First-principles data

Q: What does PBEsol give for Nb₄W₂Mo₃ (P-3m1)?
A: The elastic stiffness constant C33 is 352.9 GPa, the elastic stiffness constant C44 is 117.0 GPa, the polycrystalline Poisson's ratio ν (Hill average) is 0.323, the polycrystalline longitudinal elastic wave velocity vl is 5.672 km/s, the transverse wave speed cT in a polycrystalline solid is 2.900 km/s and the Debye temperature from elastic constants is 381.6 K.

Task: estimate the PBEsol result for BeAg₂SnTe₄ (I-42m).
Answer: incompressibility 49 GPa

Task: estimate the PBEsol result for the point defect Pt_Co (site 5 of 7) in Co₇NiCu₄ (P3m1) (3.57% Pt-doped).
Answer: DOS within ~0.4 eV of EF 0.849 states/eV per atom, spin polarization ratio near the Fermi energy -42.56 %, net magnetic moment of the simulation cell (spin only) 44.03 Bohr magnetons and largest atomic spin magnetic moment 1.706 Bohr magnetons

Q: What does PET-OMat-S (machine-learned potential) give for the (10-10) facet of Y₃NiAl₃Ge₂ (P-62m) (11.9 Å slab)?
A: The surface energy σ is 1.0 J/m².